DFT results

## F/Si(100) at a coverage of 13.5 atoms/nm² (starting from the clean p(2×2) buckled-dimer surface), one impact of a neutral 15 eV Ar atom, normal incidence, aimed 0.1 Å from the highest Si atom, on a line passing 1.30 Å from an F 0.8 Å above the top and 1.50 Å from an F 0.6 Å above the top, slab at 0 K
r²SCAN molecular dynamics results
remark: one trajectory, not a mean
maximum depth d_max of Ar below the topmost host atom (negative above it): -1.51 angstrom
closest approach d_min of the incident particle to any F atom: 1.92 angstrom
closest approach d_min of the incident particle to any Si atom: 1.71 angstrom